Calculated properties

Compound; System; Theory; Remark; Result
amorphous In-Ga oxide (In:Ga = 1:5); "Ga atom (neighbours O at 1.86, 1.89 and 1.94 Å; nearest metal In at 2.99 Å; 2.01 Å from the defect) with the most spin in its sphere at an O vacancy holding one H (charge 0; as H on metal; the missing O was bonded to 1 In and 2 Ga; nearest metals Ga at 1.8 Å, Ga at 2.0 Å, In at 2.1 Å, Ga at 3.6 Å and Ga at 3.6 Å)"; HSE06 on r2SCAN geometries; "a learned potential made the glass; it may ionize in a larger cell; this form is never the stable one in HSE06"; "net s spin on the atom (in its PAW sphere) 0.203 electrons; net p spin on the atom (in its PAW sphere) 0.124 electrons; net d spin on the atom (in its PAW sphere) 0.003 electrons"
amorphous Ga-Zn oxide (Ga:Zn = 5:1); "H atom (no metal; nearest O at 2.31 and 2.46 Å) with the most spin in its sphere at an O vacancy holding two H (charge +1; as unbonded H and H on metal; the missing O was bonded to 3 Ga; nearest metals Ga at 1.7 Å, Ga at 2.1 Å, Ga at 2.5 Å, Ga at 3.0 Å and Ga at 3.4 Å)"; LAK on r2SCAN geometries; "a learned potential made the glass; this form is never the stable one in HSE06"; net s spin on the atom (in its PAW sphere) 0.338 electrons
amorphous oxide with a metal composition of In:Ga:Zn = 3:1:1; "In atom (neighbours O at 2.06, 2.10, 2.11, 2.12 and 2.24 Å; nearest metal In at 3.19 Å; 2.28 Å from the defect) at an O vacancy (charge +1; the missing O was bonded to 4 In; nearest metals In at 2.2 Å, In at 2.2 Å, In at 2.3 Å, In at 2.3 Å and Ga at 3.8 Å)"; r2SCAN; "a learned potential made the glass; it may ionize in a larger cell; this form is never the stable one in HSE06"; "net s spin on the atom (in its PAW sphere) 0.003 electrons; net p spin on the atom (in its PAW sphere) 0.001 electrons; net d spin on the atom (in its PAW sphere) 0.002 electrons"
amorphous oxide with a metal composition of In:Ga:Zn = 2:3:1; "Ga atom (neighbours O at 1.82, 1.84 and 1.85 Å; nearest metal In at 2.96 Å; 2.19 Å from the defect) at an O vacancy holding one H (charge 0; as H on metal; the missing O was bonded to 2 In and 2 Ga; nearest metals In at 1.7 Å, Zn at 1.8 Å, Ga at 2.2 Å, Ga at 3.2 Å and Ga at 3.6 Å)"; LAK on r2SCAN geometries; "a learned potential made the glass; it may ionize in a larger cell; this form is never the stable one in HSE06"; "net s spin on the atom (in its PAW sphere) 0.033 electrons; net p spin on the atom (in its PAW sphere) 0.054 electrons; net d spin on the atom (in its PAW sphere) 0.020 electrons"
amorphous oxide with a metal composition of In:Ga:Zn = 1:3:2; "In atom (neighbours O at 2.04, 2.11, 2.11, 2.18 and 2.20 Å; nearest metal Zn at 2.97 Å; 4.32 Å from the defect) at an O vacancy (charge +1; the missing O was bonded to 1 In, 1 Ga and 2 Zn; nearest metals Ga at 1.6 Å, Zn at 1.9 Å, Zn at 2.3 Å, In at 2.7 Å and Ga at 3.5 Å)"; LAK on r2SCAN geometries; "a learned potential made the glass; this form is never the stable one in HSE06"; "net s spin on the atom (in its PAW sphere) 0.002 electrons; net p spin on the atom (in its PAW sphere) 0.002 electrons; net d spin on the atom (in its PAW sphere) 0.001 electrons"
amorphous oxide with a metal composition of In:Ga:Zn = 1:2:1; "O atom (neighbours Ga at 1.83 Å (which has 3 O), Zn at 1.99 Å (4 O), In at 2.12 Å (5 O); 2.9 Å from the defect) at an O vacancy holding one H (charge 0; as H on metal; the missing O was bonded to 1 In, 2 Ga and 1 Zn; nearest metals Ga at 1.7 Å, In at 1.8 Å, Ga at 2.1 Å, Zn at 2.6 Å and Zn at 3.6 Å)"; r2SCAN; "a learned potential made the glass; this form is never the stable one in HSE06"; "net s spin on the atom (in its PAW sphere) 0.004 electrons; net p spin on the atom (in its PAW sphere) 0.056 electrons"
amorphous oxide with a metal composition of In:Ga:Zn = 4:2:3; "O atom (neighbours Ga at 2.05 Å (which has 5 O), In at 2.08 Å (5 O), In at 2.14 Å (4 O); 2.84 Å from the defect) at an O vacancy (charge +1; the missing O was bonded to 3 In; nearest metals In at 1.9 Å, In at 2.2 Å, In at 2.3 Å, Ga at 3.0 Å and Zn at 3.1 Å)"; r2SCAN; "a learned potential made the glass; it may ionize in a larger cell; this form is never the stable one in HSE06"; "net s spin on the atom (in its PAW sphere) 0.005 electrons; net p spin on the atom (in its PAW sphere) 0.053 electrons"
Ga2O3 with an amorphous structure; "O atom (neighbours Ga at 1.78 Å (which has 4 O), Ga at 1.89 Å (4 O), Ga at 1.91 Å (4 O); 2.06 Å from the defect) at an O vacancy (charge +1; the missing O was bonded to 3 Ga; nearest metals Ga at 1.7 Å, Ga at 1.7 Å, Ga at 2.5 Å, Ga at 3.1 Å and Ga at 3.1 Å)"; LAK on r2SCAN geometries; "a learned potential made the glass; this form is never the stable one in HSE06"; "net s spin on the atom (in its PAW sphere) 0.007 electrons; net p spin on the atom (in its PAW sphere) 0.052 electrons"
reduced-density amorphous InGaZnO4 (ρ = 4.75 g cm⁻³); "H atom (no metal; nearest O at 2.91 and 3.33 Å; H at 0.747 Å) at an O vacancy holding two H (charge +1; as H2; the missing O was bonded to 1 Ga and 2 Zn; nearest metals Ga at 1.8 Å, Zn at 2.6 Å, Zn at 2.8 Å, In at 3.1 Å and Ga at 3.7 Å)"; r2SCAN; "a learned potential made the glass; the structure isn't a minimum in HSE06; this form is never the stable one in HSE06"; net s spin on the atom (in its PAW sphere) 0.001 electrons
amorphous oxide with a metal composition of In:Ga:Zn = 1:3:6; "H atom (neighbours In at 1.76 Å (which has 4 O), Zn at 1.91 Å (4 O); nearest O at 2.34 and 2.77 Å) at an O vacancy holding one H (charge 0; as H on metal; the missing O was bonded to 1 In and 2 Zn; nearest metals Zn at 1.8 Å, In at 2.2 Å, Zn at 2.5 Å, Zn at 2.8 Å and Zn at 3.0 Å)"; LAK on r2SCAN geometries; "a learned potential made the glass; it may ionize in a larger cell; this form is never the stable one in HSE06"; net s spin on the atom (in its PAW sphere) 0.002 electrons
amorphous oxide with a metal composition of In:Ga:Zn = 3:2:1; "O atom (neighbours Ga at 1.84 Å (which has 4 O), Ga at 1.88 Å (4 O), Zn at 2.02 Å (5 O); H at 2.22 Å; 2.22 Å from the defect) at interstitial H (charge 0; as H on metal; nearest metals Zn at 1.7 Å, Zn at 2.3 Å, Ga at 2.9 Å, Ga at 3.2 Å and Ga at 3.3 Å)"; HSE06 on r2SCAN geometries; "a learned potential made the glass; the structure isn't a minimum in HSE06; this form is never the stable one in HSE06"; "net s spin on the atom (in its PAW sphere) 0.006 electrons; net p spin on the atom (in its PAW sphere) 0.088 electrons"
amorphous oxide with a metal composition of In:Ga:Zn = 2:1:1; "O atom (neighbours Ga at 1.91 Å (which has 5 O), Zn at 1.97 Å (4 O), In at 2.17 Å (6 O), Zn at 2.34 Å (5 O); 2.36 Å from the defect) at interstitial H (charge 0; as H on metal; nearest metals Ga at 1.9 Å, Zn at 2.6 Å, Ga at 2.7 Å, Ga at 2.8 Å and In at 2.9 Å)"; LAK on r2SCAN geometries; "a learned potential made the glass; this form is never the stable one in HSE06"; "net s spin on the atom (in its PAW sphere) 0.004 electrons; net p spin on the atom (in its PAW sphere) 0.157 electrons"
amorphous gallium-zinc oxide (1:1 Ga:Zn); "Zn atom (neighbours O at 1.93, 1.95, 1.95 and 2.11 Å; nearest metal Zn at 2.75 Å; 3.79 Å from the defect) at an O vacancy (charge +1; the missing O was bonded to 1 Ga and 2 Zn; nearest metals Ga at 1.6 Å, Zn at 1.8 Å, Zn at 2.3 Å, Ga at 3.1 Å and Ga at 3.5 Å)"; r2SCAN; "a learned potential made the glass; this form is never the stable one in HSE06"; "net s spin on the atom (in its PAW sphere) -0.001 electrons; net p spin on the atom (in its PAW sphere) -0.001 electrons; net d spin on the atom (in its PAW sphere) 0.001 electrons"
amorphous indium-gallium oxide (1:2 In:Ga); "In atom (neighbours O at 2.09, 2.10, 2.16, 2.16 and 2.19 Å; nearest metal Ga at 3.33 Å; 4.75 Å from the defect) at an O vacancy (charge +1; the missing O was bonded to 1 In and 2 Ga; nearest metals Ga at 1.8 Å, Ga at 1.9 Å, In at 2.0 Å, Ga at 3.0 Å and Ga at 3.3 Å)"; LAK on r2SCAN geometries; "a learned potential made the glass; this form is never the stable one in HSE06"; "net s spin on the atom (in its PAW sphere) 0.002 electrons; net p spin on the atom (in its PAW sphere) 0.001 electrons; net d spin on the atom (in its PAW sphere) 0.000 electrons"
amorphous gallium-zinc oxide (1:2 Ga:Zn); "Ga atom (neighbours O at 1.81, 1.86 and 1.87 Å; nearest metal Ga at 2.88 Å; 1.9 Å from the defect) at an O vacancy (charge +1; the missing O was bonded to 3 Ga; nearest metals Ga at 1.6 Å, Ga at 1.9 Å, Ga at 2.4 Å, Zn at 3.5 Å and Zn at 3.7 Å)"; r2SCAN; "a learned potential made the glass; this form is never the stable one in HSE06"; "net s spin on the atom (in its PAW sphere) 0.044 electrons; net p spin on the atom (in its PAW sphere) 0.075 electrons; net d spin on the atom (in its PAW sphere) 0.014 electrons"
amorphous In-Zn oxide (In:Zn = 2:1); "In atom (neighbours O at 2.10, 2.12, 2.16, 2.18 and 2.41 Å; nearest metal In at 3.27 Å; 3.98 Å from the defect) at an O vacancy (charge +1; the missing O was bonded to 4 In; nearest metals In at 1.7 Å, In at 2.4 Å, In at 2.5 Å, In at 2.8 Å and Zn at 3.6 Å)"; LAK on r2SCAN geometries; "a learned potential made the glass; it may ionize in a larger cell; this form is never the stable one in HSE06"; "net s spin on the atom (in its PAW sphere) 0.002 electrons; net p spin on the atom (in its PAW sphere) -0.001 electrons; net d spin on the atom (in its PAW sphere) 0.003 electrons"
amorphous gallium-zinc oxide (1:5 Ga:Zn); "O atom (neighbours Ga at 1.84 Å (which has 3 O), Ga at 1.85 Å (4 O), Zn at 1.99 Å (4 O), Zn at 2.47 Å (5 O); 2.96 Å from the defect) at an O vacancy (charge +1; the missing O was bonded to 2 Ga and 1 Zn; nearest metals Ga at 1.6 Å, Ga at 1.9 Å, Zn at 2.2 Å, Zn at 3.0 Å and Zn at 3.4 Å)"; LAK on r2SCAN geometries; "a learned potential made the glass; the structure isn't a minimum in HSE06; this form is never the stable one in HSE06"; "net s spin on the atom (in its PAW sphere) 0.003 electrons; net p spin on the atom (in its PAW sphere) 0.053 electrons"
amorphous oxide with a metal composition of In:Ga:Zn = 5:1:6; "Ga atom (neighbours O at 1.80, 1.85, 1.91 and 1.93 Å; nearest metal In at 3.02 Å; 1.91 Å from the defect) at an O vacancy (charge +1; the missing O was bonded to 1 In, 1 Ga and 2 Zn; nearest metals Ga at 1.9 Å, In at 2.0 Å, Zn at 2.0 Å, Zn at 2.8 Å and Zn at 2.9 Å)"; r2SCAN; "a learned potential made the glass; it may ionize in a larger cell; this form is never the stable one in HSE06"; "net s spin on the atom (in its PAW sphere) 0.007 electrons; net p spin on the atom (in its PAW sphere) 0.014 electrons; net d spin on the atom (in its PAW sphere) 0.009 electrons"
amorphous indium-zinc oxide (1:1 In:Zn); "In atom (neighbours O at 2.16, 2.19, 2.22, 2.22, 2.25 and 2.31 Å; nearest metal Zn at 3.33 Å; 5.82 Å from the defect) at an O vacancy (charge +1; the missing O was bonded to 4 In; nearest metals In at 1.9 Å, In at 2.2 Å, In at 2.7 Å, In at 2.7 Å and Zn at 3.1 Å)"; HSE06 on r2SCAN geometries; "a learned potential made the glass; it may ionize in a larger cell; this form is never the stable one in HSE06"; "net s spin on the atom (in its PAW sphere) 0.004 electrons; net p spin on the atom (in its PAW sphere) 0.001 electrons; net d spin on the atom (in its PAW sphere) 0.000 electrons"
amorphous oxide with a metal composition of In:Ga:Zn = 1:1:2; "In atom (neighbours O at 2.13, 2.16, 2.18, 2.18 and 2.23 Å; nearest metal Zn at 2.92 Å; 2.5 Å from the defect) at an O vacancy (charge +1; the missing O was bonded to 2 In and 2 Zn; nearest metals In at 2.0 Å, Zn at 2.0 Å, In at 2.5 Å, Zn at 2.6 Å and Zn at 3.5 Å)"; r2SCAN; "a learned potential made the glass; this form is never the stable one in HSE06"; "net s spin on the atom (in its PAW sphere) -0.001 electrons; net p spin on the atom (in its PAW sphere) -0.001 electrons; net d spin on the atom (in its PAW sphere) 0.001 electrons"
amorphous oxide with a metal composition of In:Ga:Zn = 5:1:3; "Zn atom (neighbours O at 1.91, 1.98, 1.99 and 2.32 Å; nearest metal Ga at 2.91 Å; 4.74 Å from the defect) at an O vacancy holding one H (charge 0; as H on metal; the missing O was bonded to 2 In, 1 Ga and 1 Zn; nearest metals In at 2.0 Å, In at 2.0 Å, In at 2.6 Å, In at 3.3 Å and Ga at 3.5 Å)"; HSE06 on r2SCAN geometries; "a learned potential made the glass; the structure isn't a minimum in HSE06; it may ionize in a larger cell; this form is never the stable one in HSE06"; "net s spin on the atom (in its PAW sphere) 0.008 electrons; net p spin on the atom (in its PAW sphere) 0.004 electrons; net d spin on the atom (in its PAW sphere) 0.000 electrons"
amorphous oxide with a metal composition of In:Ga:Zn = 2:2:1; "Ga atom (neighbours O at 1.80, 1.91, 2.02, 2.03 and 2.04 Å; nearest metal Ga at 2.82 Å; 3.0 Å from the defect) at interstitial H (charge 0; as H on metal; nearest metals Zn at 2.0 Å, Zn at 2.1 Å, Ga at 2.8 Å, Zn at 2.9 Å and Ga at 3.0 Å)"; LAK on r2SCAN geometries; "a learned potential made the glass; this form is never the stable one in HSE06"; "net s spin on the atom (in its PAW sphere) -0.002 electrons; net p spin on the atom (in its PAW sphere) -0.001 electrons; net d spin on the atom (in its PAW sphere) 0.001 electrons"
amorphous oxide with a metal composition of In:Ga:Zn = 1:4:1; "O atom (neighbours Ga at 1.81 Å (which has 4 O), Ga at 1.84 Å (4 O), Ga at 2.27 Å (4 O); 2.72 Å from the defect) at an O vacancy holding one H (charge 0; as H on metal; the missing O was bonded to 2 Ga and 1 Zn; nearest metals Ga at 1.8 Å, Ga at 2.0 Å, Zn at 2.1 Å, Ga at 2.9 Å and Ga at 3.6 Å)"; r2SCAN; "a learned potential made the glass; it may ionize in a larger cell; this form is never the stable one in HSE06"; "net s spin on the atom (in its PAW sphere) 0.015 electrons; net p spin on the atom (in its PAW sphere) 0.032 electrons"
amorphous oxide with a metal composition of In:Ga:Zn = 3:1:2; "In atom (neighbours O at 2.13, 2.13, 2.20, 2.24, 2.25 and 2.26 Å; nearest metal Zn at 2.92 Å; 3.12 Å from the defect) at interstitial H (charge 0; as H on metal; nearest metals In at 2.4 Å, Zn at 2.7 Å, Zn at 2.8 Å, Zn at 3.0 Å and In at 3.1 Å)"; r2SCAN; "a learned potential made the glass; the structure isn't a minimum in HSE06; this form is never the stable one in HSE06"; "net s spin on the atom (in its PAW sphere) -0.001 electrons; net p spin on the atom (in its PAW sphere) -0.001 electrons; net d spin on the atom (in its PAW sphere) 0.000 electrons"
amorphous indium-zinc oxide (1:2 In:Zn); "O atom (neighbours Zn at 1.98 Å (which has 4 O), Zn at 2.01 Å (4 O), In at 2.15 Å (5 O), In at 2.33 Å (4 O); 3.18 Å from the defect) at an O vacancy (charge +1; the missing O was bonded to 1 In and 3 Zn; nearest metals Zn at 1.9 Å, Zn at 2.5 Å, In at 2.5 Å, Zn at 2.7 Å and Zn at 3.0 Å)"; LAK on r2SCAN geometries; "a learned potential made the glass; this form is never the stable one in HSE06"; "net s spin on the atom (in its PAW sphere) 0.010 electrons; net p spin on the atom (in its PAW sphere) 0.096 electrons"
amorphous oxide with a metal composition of In:Ga:Zn = 2:1:3; "O atom (neighbours Zn at 2.02 Å (which has 4 O), In at 2.21 Å (5 O), In at 2.21 Å (4 O), In at 2.23 Å (6 O); 3.27 Å from the defect) at an O vacancy (charge +1; the missing O was bonded to 2 In and 2 Zn; nearest metals Zn at 2.0 Å, In at 2.0 Å, In at 2.4 Å, Zn at 2.8 Å and In at 3.4 Å)"; r2SCAN; "a learned potential made the glass; it may ionize in a larger cell; this form is never the stable one in HSE06"; "net s spin on the atom (in its PAW sphere) 0.011 electrons; net p spin on the atom (in its PAW sphere) 0.052 electrons"
amorphous oxide with a metal composition of In:Ga:Zn = 1:1:4; "O atom (neighbours Zn at 1.96 Å (which has 4 O), Zn at 2.01 Å (4 O), In at 2.10 Å (5 O), In at 2.23 Å (5 O); 2.5 Å from the defect) at interstitial H (charge 0; as H on metal; nearest metals Zn at 1.8 Å, Zn at 2.0 Å, In at 2.4 Å, Zn at 2.6 Å and In at 3.0 Å)"; LAK on r2SCAN geometries; "a learned potential made the glass; the structure isn't a minimum in HSE06; this form is never the stable one in HSE06"; "net s spin on the atom (in its PAW sphere) 0.003 electrons; net p spin on the atom (in its PAW sphere) 0.057 electrons"
amorphous In-Ga-Zn oxide (In:Ga:Zn = 10:1:1); "O atom (neighbours Ga at 1.85 Å (which has 4 O), Zn at 2.17 Å (5 O), In at 2.18 Å (5 O); H at 2.24 Å; 2.24 Å from the defect) at interstitial H (charge 0; as H on metal; nearest metals Zn at 1.8 Å, In at 2.4 Å, Ga at 2.7 Å, In at 3.0 Å and Ga at 3.1 Å)"; HSE06 on r2SCAN geometries; "a learned potential made the glass; this form is never the stable one in HSE06"; "net s spin on the atom (in its PAW sphere) 0.007 electrons; net p spin on the atom (in its PAW sphere) 0.156 electrons"